DFT results

AgCuF4 [C2/c] was studied in r2SCAN, where its electron m* (∥ b) equals 1.0 mₑ, its conduction-band effective mass at 5° from the normal to the (001) plane equals 2.6 mₑ and its electron effective mass at 5° from the a axis equals 7.1 mₑ.
PdAgAu [C2] was studied in r2SCAN, where its plasma energy ħω_p equals 6.12 eV, its r.m.s. Fermi speed equals 8.84 ×10⁵ m/s, its ρ·λ equals 12.0 ×10⁻¹⁶ Ω m², its smallest principal plasma frequency equals 5.94 eV, its maximum Drude plasma frequency equals 6.31 eV and its ρλ along the most favorable axis equals 11.3 ×10⁻¹⁶ Ω m².